Simulation summary

compound; space group; system; theory; mean atomic volume [Å³/atom]
N₁₁Si₆Y₃; P4bm; at 3 GPa; PBEsol; 11.6
Hf₃NbO₈; Pm3̄m; at 4.5 GPa; PBE; 10.5
N₈Nb₅Ta₃; P3m1; biaxial ε∥ = -3%, (0001) plane; r2SCAN; 10.3
GeSi; Cm; -; PET-MAD-S 1.6 (machine-learned potential); 21.4